Calculated properties

| Crystal | Symmetry | Case | Theory | Theoretical E_g [eV] |
|---|---|---|---|---|
| La₂Ni₃Ge | P6̄m2, No. 187 | (0001) plane strained biaxially by -0.5% | DFT-PBEsol | 0.0 |